| formula | symmetry | case | theory | remark | result |
|---|---|---|---|---|---|
| monoclinic RuSbTe (010) surface | No. 4 | outermost layer Sb, subsurface Ru, from the bulk band edges | DFT-r2SCAN | - | electron affinity 4.1 eV |
| zinc-blende indium monophosphide | - | diffusion of interstitial beryllium, 2+ charge state | RPA+ on HSE06's orbitals | - | migration barrier in all three dimensions 1.03 eV |
| monoclinic dibarium germanate | No. 14 | Cl(O), reduced coordinates (0.3, 0.51, 0.07), position 4e | DD-RSH-CAM | - | trap level Et − Ev (+/-) 5.54 eV; trap depth Ec − Et (+/-) 2.02 eV |
| Ba2Si5N8 | Pmn21 | La on Ba's site, site 2a at 0 0.12 0, in the growth that favours it most | r2SCAN with HSE06 band edges | further charges may be stable | defect formation energy at mid-gap -0.22 eV |
| rhombohedral double perovskite Ba₂BiSbO₆ | - | F(O) | r2SCAN with HSE06 band edges | - | 300 K emission peak width (FWHM) for capture of a VBM hole by the -1 charge state 0.64 eV |
| Nb3B3C | Cmcm | dilute Cu solute | DFT-r2SCAN | it replaces B; with a chemical potential of -0.56 eV for the replaced atom | enthalpy of solution from the pure element 1.45 eV |
| Ga4SnS7 | Pc | Mg on Ga's site, site 2a at 0.5 0.07 0.0, in the growth that favours it most | r2SCAN with HSE06 band edges | - | defect formation energy at the valence band maximum (q = +1) 0.88 eV; defect formation energy at the valence band maximum (q = 0) 1.22 eV; defect formation energy at the valence band maximum (q = -1) 2.03 eV |
| rhombohedral Sr₃ZnPtO₆ (112̄0) surface | No. 167 | outermost layer 2 Sr, subsurface 2 O, from the bulk band edges | DFT-HSE06 | - | electron affinity -0.5 eV |
| monazite-type lanthanum orthoarsenate (001) surface | No. 14 | outermost layer O, subsurface 2 O | DFT-r2SCAN | - | specific surface energy 0.7 J/m2 |
| CuIn₀.₉Al₀.₁Te₂ | No. 122 | random alloy | r2SCAN+rVV10 | - | ΔHf -0.3 eV/atom |
| perovskite yttrium orthoscandate | - | V(O), 8d: 0.19, 0.57, 0.69 | r2SCAN with HSE06 band edges | further charges may be stable | 300 K emission peak width (FWHM) for capture of a VBM hole by the +1 charge state 0.65 eV |
| tetragonal CuHg₂GaSe₄ (001) surface | No. 82 | outermost layer a half layer of CuHg, subsurface 2 Se | r2SCAN+rVV10 | - | averaged surface energy E_surf 0.59 J/m2; average tensile surface stress (τ11 + τ22)/2 -0.1 N/m |